α-cristobalite SiO2(101) with 4.9 Si-H per nm², reaction BuSH → SBu* + H* (by S-H scission, opening one of the surface's Si-O bonds; BuSH = butanethiol), 1.63 nm² cell, gas at 10 Pa / transition-state theory on ωB97M-V//r2SCAN+rVV10 (remark: r2SCAN+rVV10 missed its lab check on sticking probabilities; with estimated vibrations) / log10 of the rate constant from the adsorbed state in s⁻¹ at 250 °C -6.8